When Zn-site In in ZnSe (zinc selenide) (chemical potentials referenced to the elemental phases) is calculated with HSE06 (remark: not checked against measurements), the midgap formation energy is 0.57 eV, the thermodynamically stable charge state at E_F = E_VBM + E_g/2 is 1 e and the energy of formation for net charge +1 with the electron chemical potential at the VBM is -0.64 eV.
We ran HSE06 on Hf-site Sb in HfZrO4 (HZO) (No. 2) (ordered alloy, chemical potentials referenced to the elemental phases) (remark: a hybrid suits this metal reservoir poorly; not checked against measurements) and found that its midgap formation energy is 7.50 eV, its thermodynamically stable charge state at E_F = E_VBM + E_g/2 is 1 e, its energy of formation for net charge +1 with the electron chemical potential at the VBM is 4.77 eV and its energy of formation for net charge -1 with the electron chemical potential at the VBM is 11.17 eV.
When interstitial F in hexagonal La2O3 (P-3m1) (with the pure elements as reservoirs) is calculated with rev-vdW-DF2 with HSE06 band edges (remark: a lower state may be missing; not checked against measurements), the midgap formation energy is -3.46 eV and the thermodynamically stable charge state at E_F = E_VBM + E_g/2 is -1 e.
When Ta-site Mn in B-tantalum pentoxide (No. 15) (chemical potentials referenced to the elemental phases) is calculated with r2SCAN with HSE06 band edges (remark: not checked against measurements), the midgap formation energy is 5.26 eV and the thermodynamically stable charge state at E_F = E_VBM + E_g/2 is -1 e.
When Ga on Ta's site in ferroelectric LiTaO3 (R3c) (with the pure elements as reservoirs) is calculated with rev-vdW-DF2 with HSE06 band edges (remark: not checked against measurements), the midgap formation energy is 5.55 eV and the thermodynamically stable charge state at E_F = E_VBM + E_g/2 is -2 e.
We ran rev-vdW-DF2 with HSE06 band edges on P-site Ge in zinc-blende aluminum phosphide (No. 216) (chemical potentials referenced to the elemental phases) (remark: not checked against measurements) and found that its midgap formation energy is 2.40 eV and its thermodynamically stable charge state at E_F = E_VBM + E_g/2 is -1 e.
We ran r2SCAN with HSE06 band edges on C on O's site in rhombohedral BaTiO3 (R3m) (with the pure elements as reservoirs) (remark: an unsure finite-size correction; not checked against measurements) and found that its midgap formation energy is 4.81 eV and its thermodynamically stable charge state at E_F = E_VBM + E_g/2 is 6 e.
When Al-site Ga in AlAs (aluminum arsenide) (chemical potentials referenced to the elemental phases) is calculated with HSE06 (remark: not checked against measurements), the midgap formation energy is 0.34 eV, the thermodynamically stable charge state at E_F = E_VBM + E_g/2 is 0.00 e and the energy of formation for net charge 0 with the electron chemical potential at the VBM is 0.34 eV.
We ran HSE06 on Ti-site Hf in anatase titanium dioxide (No. 141) (chemical potentials referenced to the elemental phases) (remark: a hybrid suits this metal reservoir poorly; not checked against measurements) and found that its midgap formation energy is -0.95 eV, its thermodynamically stable charge state at E_F = E_VBM + E_g/2 is 0.00 e and its energy of formation for net charge 0 with the electron chemical potential at the VBM is -0.95 eV.
When Sb-site Te in AlSb (aluminum antimonide) (chemical potentials referenced to the elemental phases) is calculated with rev-vdW-DF2 with HSE06 band edges (remark: not checked against measurements), the midgap formation energy is 0.00 eV and the thermodynamically stable charge state at E_F = E_VBM + E_g/2 is 1 e.
We ran r2SCAN+rVV10 with HSE06 band edges on a Mg interstitial in wurtzite cadmium sulfide (chemical potentials referenced to the elemental phases) (remark: a lower state may be missing; not checked against measurements) and found that its midgap formation energy is -1.07 eV and its thermodynamically stable charge state at E_F = E_VBM + E_g/2 is 2 e.
We ran rev-vdW-DF2 with HSE06 band edges on Sn-site Ge in Zn2SnO4 (zinc orthostannate) (No. 91) (chemical potentials referenced to the elemental phases) (remark: not checked against measurements) and found that its midgap formation energy is -0.11 eV and its thermodynamically stable charge state at E_F = E_VBM + E_g/2 is 0.00 e.
When As-site P in CuAu-ordered GaAlAs2 (ordered alloy, chemical potentials referenced to the elemental phases) is calculated with HSE06 (remark: not checked against measurements), the midgap formation energy is -0.15 eV, the thermodynamically stable charge state at E_F = E_VBM + E_g/2 is 0.00 e and the energy of formation for net charge 0 with the electron chemical potential at the VBM is -0.15 eV.
We ran HSE06 on Hf-site Ca in tetragonal hafnium oxide (chemical potentials referenced to the elemental phases) (remark: a hybrid suits this metal reservoir poorly; not checked against measurements) and found that its midgap formation energy is 2.68 eV, its thermodynamically stable charge state at E_F = E_VBM + E_g/2 is -2 e, its energy of formation for net charge 0 with the electron chemical potential at the VBM is 6.23 eV and its energy of formation for net charge -2 with the electron chemical potential at the VBM is 9.00 eV.
When Mg-site B in rutile magnesium fluoride (chemical potentials referenced to the elemental phases) is calculated with r2SCAN with HSE06 band edges (remark: not checked against measurements), the midgap formation energy is 5.28 eV and the thermodynamically stable charge state at E_F = E_VBM + E_g/2 is 1 e.
When interstitial Mg in wurtzite AlN (P63mc) (with the pure elements as reservoirs) is calculated with HSE06 (remark: a lower state may be missing; not checked against measurements), the midgap formation energy is 4.63 eV, the thermodynamically stable charge state at E_F = E_VBM + E_g/2 is 2 e and the energy of formation for net charge +2 with the electron chemical potential at the VBM is -0.96 eV.
We ran HSE06 on Zr-site Ga in polar orthorhombic zirconia (chemical potentials referenced to the elemental phases) (remark: a hybrid suits this metal reservoir poorly; not checked against measurements) and found that its midgap formation energy is 6.17 eV, its thermodynamically stable charge state at E_F = E_VBM + E_g/2 is -1 e, its energy of formation for net charge +1 with the electron chemical potential at the VBM is 6.40 eV and its energy of formation for net charge -1 with the electron chemical potential at the VBM is 8.93 eV.
When Si-site In in zinc-blende GeSi (No. 216) (chemical potentials referenced to the elemental phases) is calculated with rev-vdW-DF2 with HSE06 band edges (remark: not checked against measurements), the midgap formation energy is 0.96 eV and the thermodynamically stable charge state at E_F = E_VBM + E_g/2 is -1 e.
When interstitial Ta in ceria (CeO2) (Fm-3m) (with the pure elements as reservoirs) is calculated with r2SCAN with HSE06 band edges (remark: a lower state may be missing; an unsure finite-size correction; not checked against measurements), the midgap formation energy is -2.77 eV and the thermodynamically stable charge state at E_F = E_VBM + E_g/2 is 5 e.
We ran HSE06 on a Ru interstitial in YAG (YAG) (No. 230) (chemical potentials referenced to the elemental phases) (remark: a lower state may be missing; a hybrid suits this metal reservoir poorly; not checked against measurements) and found that its midgap formation energy is 5.88 eV, its thermodynamically stable charge state at E_F = E_VBM + E_g/2 is 2 e, its energy of formation for net charge +4 with the electron chemical potential at the VBM is -4.11 eV, its energy of formation for net charge +3 with the electron chemical potential at the VBM is -2.79 eV, its energy of formation for net charge +2 with the electron chemical potential at the VBM is -0.41 eV and its energy of formation for net charge +1 with the electron chemical potential at the VBM is 3.49 eV.
When Ga-site Gd in GaN (gallium nitride) (chemical potentials referenced to the elemental phases) is calculated with r2SCAN with HSE06 band edges (remark: not converged with the cell's size; the guest's 4f shell is frozen; not checked against measurements), the midgap formation energy is -0.55 eV and the thermodynamically stable charge state at E_F = E_VBM + E_g/2 is 0.00 e.
When a Ti interstitial in trigonal tellurium (No. 152) (chemical potentials referenced to the elemental phases) is calculated with r2SCAN+rVV10 with HSE06 band edges (remark: an unsure finite-size correction; a lower state may be missing; not checked against measurements), the midgap formation energy is -0.31 eV and the thermodynamically stable charge state at E_F = E_VBM + E_g/2 is 1 e.
We ran r2SCAN+rVV10 with HSE06 band edges on Se-site P in As2Se3 (arsenic triselenide) (No. 12) (4i Wyckoff site, 3 As neighbours, mean distance 2.64 Å, chemical potentials set to the elemental phases) (remark: not checked against measurements) and found that its midgap formation energy is 0.74 eV and its thermodynamically stable charge state at E_F = E_VBM + E_g/2 is -1 e.
We ran r2SCAN with HSE06 band edges on O-site B in MgO (magnesium oxide) (chemical potentials referenced to the elemental phases) (remark: an unsure finite-size correction; not checked against measurements) and found that its midgap formation energy is 10.82 eV and its thermodynamically stable charge state at E_F = E_VBM + E_g/2 is 3 e.